DFT results

Within PBE0, GaBNAs (P-6m2, #187) (under 2 GPa pressure) (remark: doubtful) is found to have a theoretical smallest direct gap of 1.042 eV.

Within PBEsol, ordered Cd0.5Zn0.5SiAs2 (I-4, #82) (ε_biax = -1% in the (100) plane) is found to have a theoretical smallest direct gap of 0.876 eV.

RbBaSb (F-43m, #216) was studied in PBEsol, where its theoretical smallest direct gap equals 1.234 eV.

Within r2SCAN+D3(BJ), Ga4CO4 (I-4) (+1.5% uniaxial strain along [110]) is found to have a theoretical smallest direct gap of 2.537 eV.